First-principles data

r2SCAN run on MgVO3 [Cmcm], -3% biaxial strain in the (010) plane (remark: doubtful: two programs disagree under PBEsol) finished: energy relative to the unstrained structure = 17.47 meV/atom
CHGNet 0.3.0 (machine-learned potential) run on α-cristobalite SiO2 [P41212], +4.5% shear strain between [001] and [110] finished: energy relative to the unstrained structure = 5.838 meV/atom, τ_shear = 2.687 GPa
r2SCAN run on Ge4Sn4S2Te5Se [P2/m], +3% biaxial strain in the (001) plane, other dimensions held finished: energy relative to the unstrained structure = 12.60 meV/atom, average in-plane stress (tensile positive) = 1.727 GPa
r2SCAN run on GaSc₂N₃ [Cmcm], biaxially strained by -3% in the (100) plane finished: energy relative to the unstrained structure = 18.81 meV/atom, average in-plane stress (tensile positive) = -7.663 GPa
r2SCAN+D3(BJ) run on C8O4Te2 [Pnnm], +3% biaxial strain in the (001) plane finished: energy relative to the unstrained structure = 1.872 meV/atom, average in-plane stress (tensile positive) = 0.567 GPa
MACE-MPA-0 (machine-learned potential) run on ordered Si₀.₃₇₅Ge₀.₆₂₅ [R3m], biaxially strained by -1.5% in the (0001) plane finished: energy relative to the unstrained structure = 5.649 meV/atom, average in-plane stress (tensile positive) = -2.783 GPa
PET-MAD-S 1.6 (machine-learned potential) run on ordered W₀.₇₅Mo₀.₂₅Si₂ [Cmmm], biaxially strained by +3.6% in the (010) plane finished: energy relative to the unstrained structure = 45.94 meV/atom, average in-plane stress (tensile positive) = 14.42 GPa
mBEEF run on In₆N₄PAs [P3m1], biaxially strained by -1% in the (0001) plane (remark: doubtful) finished: energy relative to the unstrained structure = 2.245 meV/atom